First-principles data

HSE06 run on ReKN2 (space group P63/mmc, hexagonal) finished: calculated direct band gap = 2.32 eV